{"formula": "deposition of solid Ru from RuF5 vapor and 5/2 equiv of gaseous SiH(CH3)3 with 5/2 SiF(CH3)3 and 5/2 HF as gaseous byproducts", "xc": "RPBE//rev-vdW-DF2", "remark": "this method missed its lab check, putting depositions too far uphill", "electronic reaction energy [eV]": -7.27, "reaction free energy with each gas at 1 bar (200 °C) [eV]": -7.93, "reaction free energy with each gas at 1 bar (300 °C) [eV]": -8.09, "reaction free energy with each gas at 1 bar (400 °C) [eV]": -8.26}
{"formula": "thermal decomposition of gaseous MoI4 to solid molybdenum and 2 I2(g)", "xc": "r2SCAN+rVV10//rev-vdW-DF2", "remark": "this method missed its lab check, putting depositions too far uphill", "electronic reaction energy [eV]": 1.55, "reaction free energy with each gas at 1 bar (200 °C) [eV]": 1.05, "reaction free energy with each gas at 1 bar (300 °C) [eV]": 0.96, "reaction free energy with each gas at 1 bar (400 °C) [eV]": 0.86}